1. amorphous SiO2 with a surface OH density of 4.1 nm⁻², band of the bend of OH bonded to Si (the highest in wavenumber of 3 such; one mode per cell) at the reacting site before the step O-H* + SiMe2(NMe2)2 → O-SiMe(NMe2)2* + CH4, cell area 1.5 nm²: rev-vdW-DF2 (remark: such values missed their lab check in r2SCAN+rVV10; one small patch, and a learned potential made the glass) harmonic wavenumber 1143 1/cm
2. Cr at the Cu/TaN coincidence phase boundary, (111) plane of Cu against the Ta-terminated (0001) plane of WC-type TaN, areal solute density 1/0.66 nm⁻², commensurate 4:3 surface cells, θ = 30°, ε(TaN) = -0.6%, -0.6%: PBEsol (remark: the same calculation in r2SCAN missed its lab check; an idealized interface, with no sites tried inside the TaN; the conductor would break within itself first) Rice-Wang change in work of separation per solute atom, solute on the TaN fracture surface (negative if embrittling) 0.42 eV
3. electron-attachment-induced ligand dissociation of gaseous Co(CO)(NO)(py) into Co(CO)(NO)⁻ and py, py: pyridine: ωB97M-V//ωB97X-D3(BJ) (remark: not checked against measurements; spin-contaminated) 0 K thermochemical limit for the reaction -0.24 eV
4. gaseous Hf(OMe)4(SMe2), name: (dimethyl sulfide)tetramethoxohafnium: G0W0@ωB97X-D3(BJ)//ωB97X-D3(BJ) (remark: not checked against measurements) ionisation energy of occupied level 7, counted from the highest, degenerate levels grouped 11.9 eV, ionisation energy of occupied level 8, counted from the highest, degenerate levels grouped 13.1 eV, ionisation energy of occupied level 9, counted from the highest, degenerate levels grouped 14.4 eV, ionisation energy of occupied level 10, counted from the highest, degenerate levels grouped 14.4 eV, ionisation energy of occupied level 11, counted from the highest, degenerate levels grouped 14.7 eV, ionisation energy of occupied level 12, counted from the highest, degenerate levels grouped 14.8 eV
5. reaction Ru(tmm)(CO)3* → Ru(CO)3* + tmm* on Al-terminated RuAl(100) precovered with 16.1 H per nm², 1.61 nm² cell, tmm: trimethylenemethane: RPBE//rev-vdW-DF2 (remark: DFT didn't follow the whole path) intrinsic activation energy of the surface step, from the adsorbed reactant 0.12 eV, apparent activation barrier, referenced to the gas-phase reactant -0.22 eV
6. CuBr(110), reaction Cu* + NH3(g) → Cu(NH3)* at a top Cu atom (originally bonded to 3 Br), 1.78 nm² surface cell: rev-vdW-DF2//r2SCAN+rVV10 (remark: not checked against measurements; the whole slab distorted, so it may not be the real surface) ligand uptake energy (negative = exothermic) -0.82 eV
7. (001)-oriented anatase TiO2 after surface hydroxylation (4.7 × 10¹⁴ terminal OH groups/cm²), C atom (in C9H24N3Ti; bonded to 3 H and N; one of 3 alike) of the adsorbed product of the step O-H* + Ti(NEtMe)4 → O-Ti(NEtMe)3* + HNEtMe, θ = 0.78 nm⁻²: PBEsol ΔSCF on r2SCAN+rVV10 geometries (remark: not checked against measurements; the real surface's full reconstruction is left out; the product may have lower forms) core-level C 1s binding-energy shift (relative to C bonded to 3 H and N in gaseous Ti(NEtMe)4, a mean over 4 such atoms) -0.32 eV
8. Hf1 O4 Zr1 in Pc, Al–W defect pair (Al_Hf–W_Hf), polar orthorhombic phase, Hf and Zr in alternate (001) planes, charge 0, spin 1/2, about C1 symmetry, nucleus: Zr with 7 O at 2.06 to 2.27 Å, 3.39 Å from the atom with the most spin: PBEsol on HSE06 geometries spin-up minus spin-down electron count in the atom's Voronoi cell 0.013 electrons
9. W(110) with half a monolayer of O adsorbed at three-fold hollows in a (2×1) pattern, Zn atom (in C2H5Zn; bonded to C, and to 3 W of the surface) of the adsorbed product of the step ZnEt2 → ZnEt* + Et*, θ = 0.88 nm⁻²: PBEsol ΔSCF on r2SCAN+rVV10 geometries (remark: its lab check passed, but had no case like this; its calibration, in a metal, may not carry over; the product may have lower forms) binding energy of the Zn 2p3/2 photoemission line (zero at the Fermi level, calibrated using one measured line) 1021.35 eV
10. gaseous Al(SiMe3)Cl, name: chloro(trimethylsilyl)aluminium: binary-encounter-Bethe (BEB) theory on Hartree-Fock orbitals with an ωB97M-V threshold (remark: this method missed its lab check) maximum total electron ionization cross section σ_max 18.7 Å²
11. clean (-111)-oriented monoclinic ZrO2 surface, S atom (bonded to H and C, and to Zr of the surface; donating an H bond to O) of intact adsorbed MeSH, θ = 0.75 nm⁻²: PBEsol ΔSCF on r2SCAN+rVV10 geometries (remark: not checked against measurements; at best metastable, as a reacted form is lower) core-level S 2p3/2 binding-energy shift (relative to S bonded to H and C in gaseous MeSH) -0.95 eV
12. corundum (Al2O3), Cl–Ga defect pair (Cl_O–Ga_Al), charge-state-specific ground-state geometry: r²SCAN (remark: not checked against measurements) defect relaxation volume in charge state +2 at EF = E_VBM 16.6 Å3, defect relaxation volume in charge state +2 at EF = E_CBM 32.5 Å3
13. zinc blende AlN co-doped with 12.5% Li and 25% Hf on the cation sites, fully relaxed Al30Hf12Li6N48 supercell, one special quasi-random structure: PBEsol (remark: not checked against measurements) energy relative to the wurtzite-type (B4) structure 146.7 meV per formula unit
14. grain-boundary diffusion of O in the fcc Cu Σ5 (001) twist boundary: PBEsol (remark: the same calculation in r2SCAN missed its lab check) segregation energy from the Cu lattice interior, most stable bulk site as reference (negative = stable segregation) -0.89 eV
15. cubic GaAs, C–vacancy defect pair (C_As–V_As), charge -1, spin 1/2, about C1 symmetry, nucleus: C with 4 Ga at 1.98 to 2.07 Å, part of the defect, 4.67 Å from the atom with the most spin: DD-PBE0 on HSE06 geometries (remark: this charge is never the stable one) A_iso(¹³C) 0.14 MHz, dipolar ¹³C hyperfine coupling constant T (A∥ = a_iso + 2T) 0.31 MHz, spin-up minus spin-down electron count in the atom's Voronoi cell 0.002 electrons
16. amorphous In-Zn-O with In:Zn = 5:1, O atom (neighbours In at 2.10 Å (which has 5 O), In at 2.11 Å (5 O), In at 2.14 Å (5 O); 1.68 Å from the defect) at an O vacancy (charge +2; the missing O was bonded to 3 In and 1 Zn; nearest metals In at 2.2 Å, In at 2.3 Å, Zn at 2.7 Å, In at 2.7 Å and In at 3.4 Å), 1 eV smearing, energy calibration from the experimental ZnO peak position: r2SCAN with half a core hole (remark: such values missed their lab check; a learned potential made the glass) oxygen K-edge XAS onset (0.25 Mb cross-section threshold) 531.17 eV, intensity-weighted mean energy of the O K-edge absorption (528–548 eV) 538.35 eV, oxygen K-edge absorption peak energy (1st of 3 peaks) 533.5 eV, absorption peak position E_peak at the O K edge (peak 2 of 3) 535.6 eV, O K-edge photoabsorption peak location (no. 3 of 3) 546.2 eV
17. wurtzite AlN in P63mc, Hf on Al's site next to a vacancy of N, charge 0, spin 1, about Cs symmetry, nucleus: Hf with 4 N at 2.07 to 2.90 Å, part of the defect and with the most spin: HSE06 spin-up minus spin-down electron count in the atom's Voronoi cell 0.684 electrons, s-projected spin magnetization within the atom's PAW sphere 0.004 electrons, PAW-sphere p spin population of the atom 0.028 electrons, d contribution to the site's PAW-sphere spin magnetisation 0.413 electrons
18. C on O's site with added H near the interface of amorphous HfO2 on amorphous In3GaZn2O8, 0.5 Å into the amorphous In3GaZn2O8 from interface 1: r²SCAN (remark: one site in one model; shallow levels aren't counted; the passivant doesn't stay bonded at the defect; the defect moves or rebonds away from this site) stable defect charge from VBM to CBM of amorphous In3GaZn2O8 7 e
19. baddeleyite-type HfO2, In–H defect pair (In_Hf–H_i), total magnetic moment 0 μB for q = 0 and 1 μB for q = -1: HSE06 (remark: one charge is never the lowest (negative U); from an extrapolated curve; such values missed their lab check) Franck–Condon shift dFC in charge state -1, from the geometry of charge state 0 0.92 eV, HR factor, q = -1, starting at the q = 0 geometry 25
20. polar orthorhombic (Pca21) ZrO2 with Si on 3.12% of the cation sites and Ti on 3.12% of the cation sites, 0 GPa, Zr30SiTiO64 quasirandom supercell, single configuration, single domain, 1-axis on the long axis, 3-axis on the polarization vector as defined from cubic fluorite: LDA (remark: not checked against measurements; the polar phase is strongly distorted) piezoelectric coefficient e31 -0.11 C/m2, piezoelectric coefficient e32 -3.60 C/m2, piezoelectric coefficient e15 -0.04 C/m2, piezoelectric coefficient e24 1.27 C/m2
21. zinc blende SiC, Fe substitutional on Si (Fe_Si), total magnetic moment 4 μB for q = 0 and 5 μB for q = -1: HISS (remark: such values missed their lab check) Franck–Condon shift dFC in charge state 0, from the geometry of charge state -1 0.31 eV, HR factor, q = 0, starting at the q = -1 geometry 4.1, energy of the effective phonon mode at charge 0, 1D configuration coordinate for the 0/-1 transition 67 meV, Franck–Condon shift dFC in charge state -1, from the geometry of charge state 0 0.33 eV, HR factor, q = -1, starting at the q = 0 geometry 4.1, energy of the effective phonon mode at charge -1, 1D configuration coordinate for the 0/-1 transition 71 meV
22. amorphous Ga-Zn oxide (Ga:Zn = 5:1), Zn atom (neighbours O at 1.96, 1.98, 2.01 and 2.03 Å; nearest metal Zn at 3.06 Å; 2.44 Å from the defect) at interstitial H (charge 0; as unbonded H; nearest metals Zn at 2.4 Å, Ga at 2.6 Å, Ga at 2.7 Å, Ga at 2.7 Å and Ga at 2.8 Å): LAK on r2SCAN geometries (remark: a learned potential made the glass; this form is never the stable one in HSE06) s-projected atomic spin population (PAW sphere) -0.003 electrons, atomic p spin population (PAW sphere) -0.003 electrons, l = 2 spin population in the atom's PAW augmentation sphere 0.002 electrons
23. 2H-MoS2, C–F defect pair (C_S–F_S), 2H polytype, at the measured lattice, charge -1, Cs symmetry, local vibrational mode: the 2nd highest of 4: r²SCAN ¹²C→¹³C isotope shift of the harmonic frequency for the defect's C atom -23.7 1/cm
24. clean bixbyite Sc2O3(111), ligand transfer O* + SO2Cl2 → O-SO2Cl* + Cl*, which hands Cl to a top Sc atom (originally bonded to 5 O), 1.67 nm² surface cell: ωB97M-V//r2SCAN+rVV10 (remark: not checked against measurements) ΔE_ads before reaction (negative if bound) -1.03 eV